Simulation summary

Crystal, Space group, Case, Theory, Remark, Result
glassy Ga2O3, -, "O atom (of a hydroxyl; neighbours Ga at 1.96 Å (which has 5 O), Ga at 1.99 Å (5 O); H at 0.988 Å; 0.99 Å from the defect) at interstitial H (charge -1; as a hydroxyl; nearest metals Ga at 2.4 Å, Ga at 2.6 Å, Ga at 2.6 Å, Ga at 2.7 Å and Ga at 2.8 Å)", DFT-r2SCAN, such values missed their lab check; a learned potential made the glass; metals trap two of the electrons; includes a lasting rearrangement of the glass, quadrupole coupling C_Q of ¹⁷O -4.82 MHz; field-gradient asymmetry η 0.80
C, Fd-3m, "Si on C's site next to interstitial C, in its lowest form at each charge", DFT-HSE06, -, change in formation energy at a hydrostatic volume change of -1.5% (charge 0) 850 meV; change in formation energy at a hydrostatic volume change of +1.5% (charge 0) -829 meV; change in formation energy at -2% biaxial strain in the (001) plane in the most favourable orientation (charge 0) 1230 meV; change in formation energy at +2% biaxial strain in the (001) plane in the most favourable orientation (charge 0) -2356 meV; change in formation energy at -1% strain under uniaxial stress along [110] in the most favourable orientation (charge 0) 278 meV; change in formation energy at +1% strain under uniaxial stress along [110] in the most favourable orientation (charge 0) -631 meV
OH-terminated α-cristobalite SiO2(101) with 4.9 single Si-OH groups per nm², -, "band of the bend of OH bonded to Si (mixed with the Si-O stretch of OH bonded to Si; motion of the slab's own bonds; the higher in wavenumber of 2 such; 2 modes per cell) at the reacting site after the step O-SiMe3* + MoO2Cl2 → O-MoO2Cl* + SiMe3Cl (earlier: SiMe3(NMe2) binds at O-H and loses NMe2 as HNMe2), computational cell 1.6 nm² in area", r2SCAN+rVV10, such values missed their lab check in r2SCAN+rVV10; the product may have lower forms, harmonic wavenumber of the band's lowest mode 984 cm-1; harmonic wavenumber of the band's highest mode 998 cm-1; harmonic wavenumber (as seen by a field normal to the surface) 994 cm-1; harmonic wavenumber (as seen by a field parallel to the surface) 985 cm-1
adsorbate-free α-Al2O3(0001), -, "band of the symmetric Si-C stretch of CH3 bonded to Si (one mode per cell) at the reacting site after the step SiMe2(NMe2)2 → SiMe2(NMe2)* + NMe2*, computational cell 1.4 nm² in area", rev-vdW-DF2, "such values missed their lab check in r2SCAN+rVV10; other bonds also changed, which the equation doesn't show; the product may have lower forms", harmonic wavenumber 687 cm-1